DFT results

At the r2SCAN shifted to the HSE06 gap level, Ba2CuWO6 (barium copper tungsten oxide) (#139) shows a lowest photon energy with direct absorption coefficient α_dir ≥ 1 μm⁻¹ of 3.82 eV, a computed excess of the optical onset over the energy gap of 0.11 eV, a lowest photon energy with direct absorption coefficient α_dir ≥ 10 μm⁻¹ of 4.18 eV, a direct contribution to the absorption coefficient at 589 nm of 0.00 per μm and a photovoltaic efficiency limit of a 0.5 μm film from direct optical transitions of 0.2 %. According to r2SCAN+U+rVV10 shifted to the HSE06 gap, Cs6ZnCoO5 (cesium zinc cobalt oxide) (#8) has a lowest photon energy with direct absorption coefficient α_dir ≥ 1 μm⁻¹ of 3.11 eV, a computed excess of the optical onset over the energy gap of 0.46 eV, a lowest photon energy with direct absorption coefficient α_dir ≥ 10 μm⁻¹ of 4.01 eV, a direct contribution to the absorption coefficient at 589 nm of 0.00 per μm and a photovoltaic efficiency limit of a 0.5 μm film from direct optical transitions of 3.3 %. According to r2SCAN shifted to the HSE06 gap, RaPbTeO6 (#149) has a lowest photon energy with direct absorption coefficient α_dir ≥ 1 μm⁻¹ of 3.87 eV, a computed excess of the optical onset over the energy gap of 0.68 eV, a lowest photon energy with direct absorption coefficient α_dir ≥ 10 μm⁻¹ of 4.28 eV, a direct contribution to the absorption coefficient at 589 nm of 0.00 per μm and a photovoltaic efficiency limit of a 0.5 μm film from direct optical transitions of 0.5 %. According to r2SCAN+rVV10 shifted to the HSE06 gap, C11H12AgBrN2 (#2) has a lowest photon energy with direct absorption coefficient α_dir ≥ 1 μm⁻¹ of 4.05 eV, a computed excess of the optical onset over the energy gap of 0.18 eV, a lowest photon energy with direct absorption coefficient α_dir ≥ 10 μm⁻¹ of 4.07 eV, a direct contribution to the absorption coefficient at 589 nm of 0.00 per μm and a photovoltaic efficiency limit of a 0.5 μm film from direct optical transitions of 0.0 %. According to r2SCAN shifted to the HSE06 gap, CaLa2SnO6 (calcium lanthanum tin oxide) (#148) has a lowest photon energy with direct absorption coefficient α_dir ≥ 1 μm⁻¹ of 6.13 eV, a computed excess of the optical onset over the energy gap of 0.34 eV, a lowest photon energy with direct absorption coefficient α_dir ≥ 10 μm⁻¹ of 6.30 eV, a direct contribution to the absorption coefficient at 589 nm of 0.00 per μm and a photovoltaic efficiency limit of a 0.5 μm film from direct optical transitions of 0.0 %. At the r2SCAN+U shifted to the HSE06 gap level, Cs3VCl6·4H2O (#71) shows a lowest photon energy with direct absorption coefficient α_dir ≥ 1 μm⁻¹ of 6.10 eV, a computed excess of the optical onset over the energy gap of 2.55 eV, a lowest photon energy with direct absorption coefficient α_dir ≥ 10 μm⁻¹ of 6.38 eV, a direct contribution to the absorption coefficient at 589 nm of 0.00 per μm and a photovoltaic efficiency limit of a 0.5 μm film from direct optical transitions of 0.0 %. At the r2SCAN+rVV10 shifted to the HSE06 gap level, K2BaThS4 (P2/m) shows a lowest photon energy with direct absorption coefficient α_dir ≥ 1 μm⁻¹ of 3.72 eV, a computed excess of the optical onset over the energy gap of 0.54 eV, a lowest photon energy with direct absorption coefficient α_dir ≥ 10 μm⁻¹ of 4.02 eV, a direct contribution to the absorption coefficient at 589 nm of 0.00 per μm and a photovoltaic efficiency limit of a 0.5 μm film from direct optical transitions of 1.2 %. According to r2SCAN+rVV10 shifted to the HSE06 gap, C20H14CdN16S2 (#2) has a lowest photon energy with direct absorption coefficient α_dir ≥ 1 μm⁻¹ of 3.83 eV, a computed excess of the optical onset over the energy gap of 0.15 eV, a lowest photon energy with direct absorption coefficient α_dir ≥ 10 μm⁻¹ of 4.50 eV, a direct contribution to the absorption coefficient at 589 nm of 0.00 per μm and a photovoltaic efficiency limit of a 0.5 μm film from direct optical transitions of 0.3 %.